Calculated properties

| crystal | case | method | remark | free surface segregation energy, bulk NiSi2 interstitial site → TiN fracture surface (negative when surface-bound) [eV] |
|---|---|---|---|---|
| interstitial N at the coincidence interface of Si-terminated NiSi2(111) with Ti-terminated TiN(111) | one solute atom per 0.88 nm², matched at 7:12 surface cells, rotated by 10.9°, TiN strained by -2.8% and -2.8% | r2SCAN meta-GGA | not checked against measurements; an idealized interface, with no sites tried inside the TiN; the conductor would break within itself first | -4.04 |